At the HSE06 level, a native W interstitial (W_i) in orthorhombic zirconium tungsten phosphate (remark: further charges may be stable) shows a (+3/+2) CTL above the VBM of 3.32 eV, a (+3/+2) CTL below the CBM of 1.96 eV, a (+2/+1) CTL above the VBM of 3.94 eV, a (+2/+1) CTL below the CBM of 1.34 eV, a (+1/0) CTL above the VBM of 5.09 eV and a (+1/0) CTL below the CBM of 0.19 eV.

At the r2SCAN with HSE06 band edges level, H in an interstitial position (H_i) in monoclinic hafnium oxide shows a (+1/−1) CTL above the VBM of 3.89 eV and a (+1/−1) CTL below the CBM of 1.80 eV.

At the r2SCAN with HSE06 band edges level, a substitutional Ti impurity at the Ta site (TiTa) in beta-lithium orthotantalate (C2/c) (remark: further charges may be stable) shows a (0/−1) CTL above the VBM of 1.42 eV, a (0/−1) CTL below the CBM of 4.79 eV, a (−1/−2) CTL above the VBM of 5.73 eV and a (−1/−2) CTL below the CBM of 0.48 eV.

According to HSE06, Cl on O's site in Sr4Cu2O7 (P21/c) (site 4e at 0.31 0.73 0.19) (remark: further charges may be stable) has a (+1/0) CTL above the VBM of 1.01 eV and a (+1/0) CTL below the CBM of 1.16 eV.

According to r2SCAN with HSE06 band edges, a substitutional F impurity at the Se site (FSe) in Ba2B4Se13 (P21/c) (4e (0.46, 0.23, 0.94)) has a (0/−1) CTL above the VBM of 0.90 eV and a (0/−1) CTL below the CBM of 1.35 eV.

At the DD-RSH-CAM level, a substitutional Sn impurity at the In site (SnIn) in In3AsSe6 (P-1) (Wyckoff position 2i (0.04, 0.17, 0.12)) shows a (+1/0) CTL above the VBM of 1.19 eV, a (+1/0) CTL below the CBM of 0.40 eV, a (0/−1) CTL above the VBM of 1.22 eV and a (0/−1) CTL below the CBM of 0.37 eV.

According to DD-RSH-CAM, a substitutional C impurity at the As site (CAs) in Sr4SbAsO (I4mm) has a (+2/+1) CTL above the VBM of 0.37 eV, a (+2/+1) CTL below the CBM of 1.58 eV, a (+1/0) CTL above the VBM of 0.86 eV, a (+1/0) CTL below the CBM of 1.09 eV, a (0/−1) CTL above the VBM of 1.26 eV and a (0/−1) CTL below the CBM of 0.69 eV.

According to DD-RSH-CAM, a vacant As site (VAs) in CdAl4As4Se (R3m) (Wyckoff position 3a (0, 0, 0.05)) (remark: further charges may be stable) has a (+3/+1) CTL above the VBM of 0.61 eV, a (+3/+1) CTL below the CBM of 1.81 eV, a (+1/0) CTL above the VBM of 1.47 eV, a (+1/0) CTL below the CBM of 0.95 eV, a (0/−1) CTL above the VBM of 1.82 eV and a (0/−1) CTL below the CBM of 0.60 eV.

According to r2SCAN with HSE06 band edges, a Sn-on-Ca antisite (SnCa) in Ca6SnO8 (Fm-3m) (remark: further charges may be stable) has a (+2/0) CTL above the VBM of 3.26 eV and a (+2/0) CTL below the CBM of 1.65 eV.

According to HSE06, N on S's site in Na6MgS4 (P63mc) (site 2b at 1/3 2/3 0.06) has a (+2/0) CTL above the VBM of 1.29 eV, a (+2/0) CTL below the CBM of 2.27 eV, a (0/−1) CTL above the VBM of 2.33 eV and a (0/−1) CTL below the CBM of 1.23 eV.

According to r2SCAN with HSE06 band edges, a vacant Pt site (VPt) in MgPd2PtO6 (Cmmm) has a (0/−1) CTL above the VBM of 0.01 eV, a (0/−1) CTL below the CBM of 0.48 eV, a (−1/−2) CTL above the VBM of 0.04 eV and a (−1/−2) CTL below the CBM of 0.44 eV.

According to HSE06, H in an interstitial position (H_i) in Zn2TaN3 (Cmc21) has a (+1/−1) CTL above the VBM of 2.78 eV and a (+1/−1) CTL below the CBM of 0.72 eV.

At the r2SCAN with HSE06 band edges level, a substitutional Nd impurity at the Cd site (NdCd) in Cd4OS3 (Pmn21) (Wyckoff 4b, (x, y, z) = (0.23, 0.68, 0.0)) (remark: 4f levels left out) shows a (+1/0) CTL above the VBM of 1.75 eV and a (+1/0) CTL below the CBM of 0.02 eV.

According to r2SCAN with HSE06 band edges, a vacant Ag site (VAg) in spinel AgIn5S8 has a (+3/−1) CTL above the VBM of 0.42 eV and a (+3/−1) CTL below the CBM of 0.53 eV.

At the HSE06 level, a substitutional Mn impurity at the Ti site (MnTi) in sillenite-type Bi12TiO20 shows a (+2/+1) CTL above the VBM of 0.37 eV, a (+2/+1) CTL below the CBM of 3.16 eV, a (+1/−2) CTL above the VBM of 1.94 eV and a (+1/−2) CTL below the CBM of 1.59 eV.

According to DD-RSH-CAM, a substitutional N impurity at the O site (NO) in NaBa3TaO6 (R-3c) (remark: further charges may be stable) has a (+3/+2) CTL above the VBM of 1.56 eV, a (+3/+2) CTL below the CBM of 4.77 eV, a (+2/+1) CTL above the VBM of 2.62 eV, a (+2/+1) CTL below the CBM of 3.72 eV, a (+1/0) CTL above the VBM of 2.74 eV and a (+1/0) CTL below the CBM of 3.60 eV.

At the r2SCAN+rVV10 with HSE06 band edges level, H in an interstitial position (H_i) in zinc-blende cadmium selenide (F-43m) shows a (+1/0) CTL above the VBM of 1.51 eV and a (+1/0) CTL below the CBM of 0.01 eV.

At the r2SCAN level, the complex formed by a substitutional Cl impurity at the S site and a substitutional O impurity at the S site (ClS–OS) in 2H-molybdenum disulfide shows a (+1/0) CTL above the VBM of 0.63 eV.

According to r2SCAN+rVV10 with HSE06 band edges, H in an interstitial position (H_i) in indium(III) selenide (Imm2) has a (+1/0) CTL above the VBM of 1.12 eV and a (+1/0) CTL below the CBM of 0.01 eV.

At the r2SCAN with HSE06 band edges level, a vacant O site (VO) in La3InO6 (Cmc21) (Wyckoff 8b, (x, y, z) = (0.16, 0.01, 0.27)) (remark: further charges may be stable) shows a (+2/+1) CTL above the VBM of 3.45 eV, a (+2/+1) CTL below the CBM of 0.83 eV, a (+1/0) CTL above the VBM of 3.54 eV and a (+1/0) CTL below the CBM of 0.73 eV.

At the HSE06 level, a vacant N site (VN) in KC3O4N3 (C2/m) (8j site at (0.11, 0.26, 0.79)) shows a (0/−1) CTL above the VBM of 1.50 eV and a (0/−1) CTL below the CBM of 0.11 eV.

According to HSE06, a substitutional N impurity at the S site (NS) in ZnIn2Se2S2 (P1) (Wyckoff position 1a (0.35, 0.37, 0.25)) has a (0/−1) CTL above the VBM of 1.13 eV and a (0/−1) CTL below the CBM of 1.05 eV.

According to r2SCAN+rVV10 with HSE06 band edges, a vacant Li site (VLi) in NaLi2CuBr4 (I-42m) (remark: further charges may be stable) has a (0/−1) CTL above the VBM of 1.30 eV and a (0/−1) CTL below the CBM of 2.73 eV.

At the r2SCAN with HSE06 band edges level, a substitutional F impurity at the O site (FO) in La2Ag2O2TeSe (P4mm) shows a (+1/0) CTL above the VBM of 2.04 eV and a (+1/0) CTL below the CBM of 0.01 eV.